compound & symmetry & case & expt. & functional & remark & result \\
\hline
Bi4Te3S3 & R3m & holes & - & HSE06 with spin–orbit coupling & - & thermopower S with 1e+18 carriers/cm³ at 900 K -15 μV K⁻¹; thermopower S with 1e+19 carriers/cm³ at 900 K 7 μV K⁻¹ \\
Ca$_{3}$I$_{3}$P & I4$_{1}$32 & 600 K & - & r²SCAN+rVV10 & - & median MFP of heat-carrying phonons 21 nm; median heat-carrier lifetime 13 ps \\
BiP$_{5}$ & P2$_{1}$/m & positive charge carriers (holes) & - & r²SCAN with spin–orbit coupling & The undoped crystal's own electrons and holes change the coefficient by 10 μV/K or more up to 10²⁰ per cm³ at 300 K, up to 10²⁰ at 600 K and up to 10²⁰ at 900 K, and the second set's often at heavier doping and lower temperature too. Those values, of which some even have their sign reversed, hang on the overlap, and on giving electrons and holes the same relaxation time. r2SCAN can close a real gap. HSE06 gives these bands no gap & thermopower S with 1e+19 carriers/cm³ at 900 K -1 μV K⁻¹ \\
Ba3Mg2Cu2Sb4 & P-3m1 & holes & - & r²SCAN with spin–orbit coupling & The undoped crystal's own electrons and holes change the coefficient by 10 μV/K or more up to 10¹⁹ per cm³ at 600 K and up to 10¹⁹ at 900 K, and the second set's often at heavier doping and lower temperature too. Those values hang on the gap, and on giving electrons and holes the same relaxation time. r2SCAN usually makes a gap too narrow. HSE06 gives these bands a gap of 0.56 eV & peak τ-scaled power factor σS²/τ at room temperature under the constraint abs(S) ≥ 100 μV K⁻¹ 2.3 ×10¹⁰ W/(m K² s) \\
AuSeTe & P3m1 & - & - & r²SCAN+rVV10 & - & electric field gradient (EFG) V$_{zz}$ at gold nuclei 4.17 ×10²¹ V/m²; Au-site field-gradient asymmetry parameter 0.00; magnitude of e²qQ/h at the Au site 55.1 MHz; highest pure quadrupole resonance frequency of gold 27.6 MHz \\
Mn$_{2}$Si$_{6}$V & C222 & - & - & r²SCAN with spin–orbit coupling & - & magnetocrystalline anisotropy constant 0.082 MJ/m³; E$_{MAE}$ 0.027 meV per magnetic atom \\
HfZr2Ir & I-42m & - & - & r2SCAN & - & Hf-site field-gradient asymmetry parameter 0.01; electric field gradient (EFG) V$_{zz}$ at iridium nuclei 24.4 ×10²¹ V/m²; Ir-site field-gradient asymmetry parameter 0.72 \\
La3Ir2Zn9 & Immm & - & - & r2SCAN & - & electric field gradient (EFG) V$_{zz}$ at iridium nuclei 25.9 ×10²¹ V/m²; Ir-site field-gradient asymmetry parameter 0.81; magnitude of e²qQ/h at the Ir site 510 MHz; highest pure quadrupole resonance frequency of iridium 282 MHz \\
Cu$_{2}$O$_{14}$Sr$_{9}$Zn$_{4}$ & C2/m & neutral Zn vacancy, Wyckoff 4i, x = 0.39, y = 0, z = 0.8, zinc-rich growth & - & r2SCAN & ends as Cu on Zn's site, 4.7 Å from a vacancy of Cu & defect formation energy 3.1 eV \\
Rb2CdZnP2 & P-6m2 & - & - & r²SCAN+rVV10 shifted to the HSE06 gap & - & theoretical absorption onset relative to the band gap 0.71 eV; photon energy at which the direct absorption coefficient reaches 10 μm⁻¹ 2.43 eV \\
cubic Gd$_{2}$O$_{3}$(110)/cubic PbS(100) heterointerface & - & - & - & r²SCAN+rVV10 with HSE06 band edges & 4f levels left out; this method missed its lab check & conduction band discontinuity ΔE$_{c}$ (positive if higher in the film) 2.46 eV \\
Ir$_{2}$La$_{5}$Rh & Cmcm & Ir-193 Mossbauer data & - & r2SCAN & - & QS(Ir) -1.25 mm/s; electric field gradient (EFG) V$_{zz}$ at iridium nuclei -8.10 ×10²¹ V/m²; Ir-site field-gradient asymmetry parameter 0.14 \\
Ni$_{3}$Pt$_{4}$Ta & I4/mmm & - & - & r2SCAN & - & electric field gradient (EFG) V$_{zz}$ at platinum nuclei 8.74 ×10²¹ V/m²; Pt-site field-gradient asymmetry parameter 0.46 \\
PdPtIn2 & P4/mmm & - & - & r2SCAN & - & electric field gradient (EFG) V$_{zz}$ at platinum nuclei 3.35 ×10²¹ V/m²; Pt-site field-gradient asymmetry parameter 0.00 \\
Ru$_{3}$SnTa$_{2}$ & Pmmm & - & - & r2SCAN & - & g(E$_{F}$) 0.65 per eV per atom \\
LiSbSeS & Cc & - & - & r²SCAN shifted to the HSE06 gap & - & optical constant n at 589 nm 2.87 \\
Ga$_{3}$IrY$_{2}$ & Cm & Ir-193 Mossbauer data & - & r2SCAN & - & QS(Ir) 1.38 mm/s; electric field gradient (EFG) V$_{zz}$ at iridium nuclei 8.63 ×10²¹ V/m²; Ir-site field-gradient asymmetry parameter 0.48 \\
FeRhSi$_{2}$Zr & I-4m2 & - & - & r2SCAN & The state that began with all its spins parallel has lost its moments, and lies 14 meV per spin above this order in r2SCAN, which is far less than parallel spins do in the model. So its spins don't follow the model, and none of these values can be relied on & Curie-Weiss temperature θ$_{CW}$ -570 K \\
Er & P63/mmc & - & ordered moment 9 μB (hcp, for Er, neutron diffraction) & r²SCAN+D4 & 4f moments left out & local spin moment on Er 0.34 μ_B \\
MgCrIr2 & P4/mmm & - & - & r²SCAN with spin–orbit coupling & - & magnetocrystalline anisotropy constant 1.12 MJ/m³; E$_{MAE}$ 0.39 meV per magnetic atom \\
Sr2Pt4AuSb3 & P-4m2 & - & - & r2SCAN & - & electric field gradient (EFG) V$_{zz}$ at gold nuclei 9.38 ×10²¹ V/m²; Au-site field-gradient asymmetry parameter 0.00 \\
orthorhombic La$_{2}$O$_{5}$Ti & - & Mn-on-Ti substitution & - & r²SCAN with HSE06 band edges & further charges may be stable & (+2/+1) thermodynamic transition level above the valence band edge 0.87 eV; (+2/+1) thermodynamic transition level below the conduction band edge 4.25 eV; (+1/0) thermodynamic transition level above the valence band edge 1.65 eV; (+1/0) thermodynamic transition level below the conduction band edge 3.48 eV \\
Br$_{7}$Fe$_{2}$K$_{2}$ & P-1 & - & - & r²SCAN+U+rVV10 & - & theoretical smallest valence-to-conduction band separation at the same k-point 1.56 eV \\
Br$_{6}$GdSc & C2 & - & - & r²SCAN+rVV10 & - & rms vibrational amplitude of gadolinium along a single axis at T = 298 K 0.148 angstrom; rms vibrational amplitude of scandium along a single axis at T = 298 K 0.138 angstrom; rms vibrational amplitude of bromine along a single axis at T = 298 K 0.164 angstrom \\